Formula & Space group & Theory & Average net Bader charge per Ba atom [e] & Average net Bader charge per Au atom [e] & Average net Bader charge per Sn atom [e] \\
\hline
SnAuBa$_{2}$ & P2$_{1}$/m & r2SCAN & 1.21 & -1.28 & -1.14 \\